{"compound": "Sc3RhB2", "space_group": "P63/mmc", "method": "DFT (r2SCAN)", "density [g/cm³]": 4.65, "energy above competing phases [meV/atom]": 302, "cohesive energy [eV/atom]": 5.50, "states at Fermi level [per eV per atom]": 0.70}
{"compound": "tetragonal Pd2Hg3", "space_group": "#139", "method": "r2SCAN+rVV10", "energy of formation [eV per atom]": -0.2}
{"compound": "cubic CaTiO3", "space_group": "Pm-3m", "method": "AFQMC on cohesion (with the RPA's size correction)", "cohesive energy by AFQMC [eV per atom]": 6.30, "share of the cohesive energy that comes from correlation [%]": 38}
{"compound": "monoclinic NaFeMoO5", "space_group": "#15", "method": "DFT (r2SCAN)", "net moment [μB per atom]": 0.0}
{"compound": "(103) tetragonal Mn4CuGe surface", "space_group": "#123", "method": "DFT (r2SCAN)", "surface energy [J/m²]": 1.5}
{"compound": "triclinic Co3O2(TeO3)", "space_group": "#2", "method": "r2SCAN+U+rVV10", "volume [Å³ per atom]": 12}
{"compound": "LiMn2Ga", "space_group": "Fm-3m", "system": "(221) surface", "method": "DFT (r2SCAN)", "work function [eV]": 3.6}
{"compound": "(11-3) triclinic Ca8Ti7SiO24 surface", "space_group": "#2", "method": "DFT (r2SCAN)", "surface energy [J/m²]": 1.2}